Computed values

compound  symmetry  system  method  remark  result
C₁₄H₂₂CuN₄  No. 2  at 1 GPa  rVV10  doubtful: the cell isn't fully relaxed  directional harmonic mean hole mass ⟨1/mh*⟩⁻¹ 6.043 m₀; largest single-site spin moment (m_max) 0.550 μB
InAsS₃Se  No. 1  -  LDA  -  directional harmonic mean hole mass ⟨1/mh*⟩⁻¹ 0.882 m₀
In₆AsN₅  No. 157  -  TASK  -  directional harmonic mean hole mass ⟨1/mh*⟩⁻¹ 0.132 m₀
C4H4S2  P21  -  HSE06+D3  doubtful  directional harmonic mean hole mass ⟨1/mh*⟩⁻¹ 3.639 m₀
YbH4N2  I41/amd  -  r2SCAN  4f levels left out  directional harmonic mean hole mass ⟨1/mh*⟩⁻¹ 0.999 m₀
C₈H₆S₂  No. 14  +1.5% uniaxial strain along [001]  rVV10  -  directional harmonic mean hole mass ⟨1/mh*⟩⁻¹ 3.703 m₀; energy relative to the unstrained structure 0.081 meV per atom; axial stress under uniaxial loading (tensile positive) 0.111 GPa
moganite (SiO₂)  No. 15  +3% uniaxial strain along [100], other dimensions held  PBEsol  doubtful  directional harmonic mean hole mass ⟨1/mh*⟩⁻¹ 3.524 m₀
Rb₂LiAsF₆  No. 225  -1.2% uniaxial strain along [001]  r2SCAN  doubtful  directional harmonic mean hole mass ⟨1/mh*⟩⁻¹ 2.485 m₀
ordered Ba₀.₅Ca₀.₅Al₂Se₂Te₂  No. 21  +1.5% uniaxial strain along [010]  EV93  -  directional harmonic mean hole mass ⟨1/mh*⟩⁻¹ 0.688 m₀
LaHfBiO6  P312  -  HSE06  doubtful  directional harmonic mean hole mass ⟨1/mh*⟩⁻¹ 3.159 m₀
La₂SnI₂  No. 166  -  r²SCAN+D3(BJ)  -  directional harmonic mean hole mass ⟨1/mh*⟩⁻¹ 0.708 m₀
KBeP  P63/mmc  -  r2SCAN  -  directional harmonic mean hole mass ⟨1/mh*⟩⁻¹ 0.416 m₀